NbW4(40-1) surface (space group C2/m, #12) by r2SCAN (remark: on (40−1), with the saddle 0.36 eV below the gas) => dissociative adsorption barrier of gas-phase H2O (r2SCAN) 0.00 eV
La2Cu2Ga (space group Immm), (001) surface by r2SCAN (remark: on (001), with the saddle 0.69 eV below the gas) => dissociative adsorption barrier of gas-phase H2O (r2SCAN) 0.00 eV
BHf5Sn3(10-10) surface (space group P6_3/mcm, #193) by r2SCAN (remark: on (10−10), with the saddle 0.52 eV below the gas) => dissociative adsorption barrier of gas-phase H2O (r2SCAN) 0.00 eV
La2Ir7 (space group R-3m), (0001) surface by r2SCAN (remark: on (0001), with the saddle 0.66 eV below the gas) => dissociative adsorption barrier of gas-phase H2O (r2SCAN) 0.00 eV
Li4Pr3Ge4 (space group Immm), (121) surface by r2SCAN (remark: on (121), with the saddle 0.72 eV below the gas) => dissociative adsorption barrier of gas-phase H2O (r2SCAN) 0.00 eV
Ta6Nb5 (space group C2/m), (51-1) surface by r2SCAN (remark: on (51−1), with the saddle 0.54 eV below the gas) => dissociative adsorption barrier of gas-phase H2O (r2SCAN) 0.00 eV
AsLa3S3(100) surface (space group P2_13, #198) by r2SCAN (remark: on (100), with the saddle 0.72 eV below the gas) => dissociative adsorption barrier of gas-phase H2O (r2SCAN) 0.00 eV
ordered Hf0.5Ti0.5B2(0001) surface (space group P6/mmm, #191) by the study of a molecule's splitting in DFT (r2SCAN, on a path from the gas that only a learned potential relaxed) (remark: on the Hf side of (0001)) => dissociative adsorption barrier of gas-phase H2O (r2SCAN) 0.00 eV